Calculated properties

tetragonal BaTiO3 (space group P4mm), Hf on Ti's site, in the growth that favours it most, with chemical potentials relative to the elements of -1.51 eV for Hf and -0.29 eV for Ti
functional: r2SCAN with HSE06 band edges
remark: the perfect host is probably unstable at 0 K; not checked against measurements
formation energy at the VBM for charge state 0: 0.18 eV
defect formation energy with EF halfway between the VBM and CBM: 0.18 eV

Hf₂Be₁₇ (space group #166), r2SCAN structure
functional: r2SCAN + Boltzmann transport with a constant mean free path
remark: this method missed its lab check; the bands' parts of the mean Hall coefficient nearly cancel, so unequal scattering could change even its sign
weak-field ordinary Hall coefficient at 295 K with the magnetic field along the a axis: 2.80 ×10⁻¹⁰ m³/C
low-field ordinary Hall coefficient RH at 295 K for B ∥ c: 2.06 ×10⁻¹⁰ m³/C
orientation-averaged normal Hall coefficient at 295 K (low field, negative for n-type conduction): 2.55 ×10⁻¹⁰ m³/C

a-InGaZnO (In:Ga:Zn = 4:2:3), O atom (neighbours Zn at 1.98 Å (which has 4 O), Zn at 2.00 Å (4 O), In at 2.13 Å (6 O), Zn at 2.16 Å (5 O)), defect-free, quenched sample 4, 1 eV broadening, energy scale calibrated to ZnO's measured peak
functional: LAK with a full core hole on r2SCAN geometries
remark: not checked against measurements; a learned potential made the glass
cross section at the 1st of 3 maxima in the O K-edge NEXAFS spectrum: 1.07 Mb
oxygen K-edge photoabsorption cross section at peak 2 of 3: 0.70 Mb
O K-edge XAS peak height (absolute cross section, 3rd of 3 peaks): 0.50 Mb

PtF5 (space group P21/c)
functional: r2SCAN+rVV10//rev-vdW-DF2
remark: not checked against measurements; open d shells are described poorly without a U
enthalpy of formation at 298 K from solid Pt and F₂ gas at 1 bar (harmonic approximation): -1.314 eV atom⁻¹

wurtzite GaN with Ca on 16.7% of the cation sites and Ti on 16.7% of the cation sites, (0001) film at +2% biaxial strain, one quasi-random Ga32Ca8Ti8N48 cell
functional: r2SCAN+rVV10
effective coordination number of Ga: 3.9
mean interatomic distance from Ga to its bonded neighbors: 1.970 angstrom
effective coordination number of Ca: 4.1
mean interatomic distance from Ca to its bonded neighbors: 2.305 angstrom
effective coordination number of Ti: 3.8
mean interatomic distance from Ti to its bonded neighbors: 1.938 angstrom

amorphous InGaZnO₄ surface with OH at an areal density of 6.9 nm⁻², surface Zn atom (bonded to 3 O, and to O of the adsorbate; 0.8 Å below the adsorbate-free surface's top heavy atom) beside intact adsorbed MoO2Cl2, coverage 0.86 per nm²
functional: r2SCAN ΔSCF on r2SCAN+rVV10 geometries
remark: its lab check passed, but had no case like this; one small patch, and a learned potential made the glass; the surface is metastable, as it has a lower form; partly dissociated, with a bond stretched by over 18%; its calibration, in a metal, may not carry over; at best metastable, as a reacted form is lower; a bond of the surface opens
Zn 2p3/2 XPS binding energy referred to the vacuum level of the surface before adsorption and calibrated to a single measured peak: 1026.10 eV

hydroxylated anatase TiO2(001), with 4.7 terminal OH per nm², after adsorbing 3.1 HCl per nm², 1.28 nm² cell
functional: r2SCAN+rVV10
average Bader charge on added H atoms coordinated to 1 O: 0.62 e
d(H-O), mean for added H bonded to 1 O: 0.980 angstrom

bare (110) face of RuAl, C atom (in C6H15NSi; bonded to H, N and 2 C; one of 2 alike) of reacted SiH3(NiPr2) (split into C6H15NSi (on Al and Ru) and 2 × H (on Ru)), coverage 1.00 per nm²
functional: r2SCAN ΔSCF on r2SCAN+rVV10 geometries
remark: its lab check passed, but had no case like this; other products may be lower
C 1s XPS peak position on a Fermi-referenced binding-energy scale calibrated with one measured line: 285.59 eV

gaseous Ni(C2H4)(CO), name: carbonyl(ethylene)nickel
functional: CCSD(T)//ωB97X-D3(BJ)
remark: not checked against measurements
vertical first electron affinity: 0.22 eV

the aqueous reaction Br2 + Si(OH)(SiH3)3 → SiBr(OH)(SiH3)2 + SiH3Br, undissociated molecules at 1 mol/L in pure water, no explicit solvent
functional: ωB97M-V/SMD//B3LYP-D4
remark: checked against only a few measurements
free-energy change ΔG from reactants to products at 25 °C: -294.9 kJ/mol
electronic energy change of the reaction: -296.3 kJ/mol

3C-SiC, tantalum replacing carbon (Ta_C)
functional: r²SCAN
Bader charge of the Ta atom in charge state +3: 1.13 e
Bader charge of the Ta atom in charge state +2: 0.47 e
Bader charge of the Ta atom in charge state +1: 0.09 e

gas-phase reaction [Zn(vinyl)Cl]2 → 2 Zn(vinyl)Cl
functional: a collision-limit estimate on CCSD(T)//PBE0-D3(BJ)
remark: not checked against measurements
log10 of the upper limit to the high-pressure-limit rate constant (s⁻¹) at 200 °C: 9.8
log10 of the upper limit to the high-pressure-limit rate constant (s⁻¹) at 300 °C: 11.3
log10 of the upper limit to the high-pressure-limit rate constant (s⁻¹) at 400 °C: 12.4

gas-phase negative ion formation via e⁻ + HfCl₄(C₂H₄) → HfCl₃(C₂H₄)⁻ + Cl
functional: B2GP-PLYP-D3(BJ)//ωB97X-D3(BJ)
remark: not checked against measurements
thermodynamic threshold (T = 0 K): 1.80 eV

silylation channel of the gas-phase TiBr₄ + SiH₂Cl₂ reaction leading to Ti(SiHCl₂)Br₃ + HBr
functional: r2SCAN-D4//ωB97X-D3(BJ)
remark: not checked against measurements
ΔH‡(298 K) relative to separated reactants on the singlet surface: 187.4 kJ/mol

gas-phase dissociative ionization e⁻ + SnMe3(OH) → SnMe3⁺ + OH + 2 e⁻
functional: CCSD(T)//ωB97X-D3(BJ)
remark: not checked against measurements
thermodynamic threshold (T = 0 K): 10.52 eV

2H-MoS2 (P63/mmc) with Nb on 2% of the Mo sites (3.7×10²⁰ cm⁻³), bulk layered crystal, periodic array of neutral dopants, at the undoped r2SCAN+rVV10 lattice, no spin-orbit coupling
functional: LAK on r2SCAN+rVV10 geometries
remark: the same calculation in HSE06 missed its lab check
calculated band gap change of the undoped host at the same hole concentration in a jellium background: 0.002 eV
optical effective mass for the same hole doping modelled by a uniform neutralising background instead of dopants: 0.781 mₑ
unscreened plasma energy of the undoped host at the same hole concentration with a jellium background: 0.807 eV